{"formula": "RuF5 + AlCl3 → AlCl3F + RuF4 reaction with all species adsorbed on Al/Ru-terminated RuAl(110)", "xc": "RPBE//rev-vdW-DF2", "remark": "this method puts whole depositions too far uphill", "reaction energy (each species adsorbed separately) [eV]": -1.30}
{"formula": "gaseous Htriaz", "case": "name: 1,3-diisopropyltriazene", "xc": "binary-encounter-Bethe (BEB) theory on G0W0 levels//ωB97X-D3(BJ)", "remark": "not checked against measurements", "total electron-impact ionization cross section at 70 eV [Å²]": 23.9, "total electron-impact ionization cross section at 100 eV [Å²]": 23.4, "total electron-impact ionization cross section at 200 eV [Å²]": 18.7, "total electron-impact ionization cross section at 500 eV [Å²]": 11.0, "total electron-impact ionization cross section at 1000 eV [Å²]": 6.65}
{"formula": "aqueous-phase Si–O bond scission in the SiO2 cluster model SiF3-OSi(OH)3 by CH3COOH", "case": "extra explicit waters: 3, etchant: 1 M, mechanism: associative", "xc": "r²SCAN-D4/SMD//B3LYP-D4", "remark": "this method missed its lab check; the change with temperature is unreliable", "log10 of the Eyring rate per bond in s⁻¹ (80 °C, 1 mol/L of etchant)": 4.9}
{"formula": "ZrO2, tetragonal, S.G. P42/nmc, 12.5% of cation sites occupied by Ti", "case": "ε_xx = ε_yy = 0% referred to the polar phase's (111) plane, this phase's own lowest-energy orientation, one SQS realization, Zr28Ti4O64", "xc": "HSE06 on r²SCAN+rVV10 geometries", "remark": "the same calculation in r2SCAN+rVV10 missed its lab check", "energy relative to the polar Pca21 film [meV per formula unit]": 4.1}
{"formula": "amorphous In-Ga-Zn oxide (In:Ga:Zn = 1:3:2)", "case": "Ga atom (with a share of the trapped electrons; neighbours O at 1.88, 1.90 and 2.03 Å; nearest metal Zn at 2.47 Å; 1.57 Å from the defect) at an O vacancy with one H 3.9 Å away (charge -1; as H on metal; the missing O was bonded to 1 Ga and 3 Zn; the metals nearest to the vacant site are Ga at 1.6 Å, Zn at 1.6 Å, Ga at 2.0 Å, Ga at 3.2 Å and Ga at 3.3 Å)", "xc": "LAK on r²SCAN geometries", "remark": "such values missed their lab check; a learned potential made the glass; it may ionize in a larger cell; metals trap two of the electrons, and in HSE06 such forms are almost never as stable as charge +1; the sign means little, as η is near 1", "quadrupole coupling C_Q of ⁷¹Ga [MHz]": -23.1, "field-gradient asymmetry η": 0.86}
{"formula": "gas-phase protolysis Ti(N(CH3)2)4 + (CH3)3CNH2 → Ti((CH3)3CNH)(N(CH3)2)3 + HN(CH3)2", "xc": "ωB97X-D3(BJ)", "reaction entropy at 298 K and 1 bar [J/(mol K)]": -7.0, "zero-point contribution to the reaction enthalpy [kJ/mol]": 1.1}
{"formula": "clean Ag(111) single-crystal surface", "case": "ordered monolayer of the carboxylic acid C11H5F17O2 (R-COOH → RCOO* + ½ H2, R = 1H,1H,2H,2H-perfluorodecyl), molecular coverage 3.47 nm⁻², 1 per periodic cell", "xc": "rev-vdW-DF2", "remark": "this kind of calculation missed its lab check", "monolayer thickness (from the uncoated surface's top atom to the molecules', not counting H) [Å]": 14.6}
{"formula": "amorphous indium-zinc oxide (2:1 In:Zn)", "case": "O atom (bonded to 2 In and 2 Zn; 3.92 Å from the defect) at interstitial H (charge -1; as a hydroxyl; nearest metals Zn at 2.4 Å, Zn at 2.6 Å, In at 2.7 Å, In at 2.8 Å and In at 2.8 Å)", "xc": "LAK on r²SCAN geometries", "remark": "such values missed their lab check; a learned potential made the glass; it may ionize in a larger cell; metals trap two of the electrons, and in HSE06 such forms are almost never as stable as charge +1", "quadrupole coupling C_Q of ¹⁷O [MHz]": 4.15}